First-principles data

compound & method & shortest Mo-C distance to the leaving group in the reactant geometry [angstrom] & maximum Mo–C bond distance to the dissociating ligand in the undissociated reactant [angstrom] & total Wiberg-Mayer bond order to the leaving ligand & Bader charge of the leaving ligand in the reactant [e] & vertical electronic dissociation energy (unrelaxed fragments) [kJ/mol] \\
\hline
gas-phase reaction MoCp2H2 → MoCpH2 + Cp & PBE0-D3(BJ) & 2.227 & 2.317 & 1.72 & -0.38 & 594 \\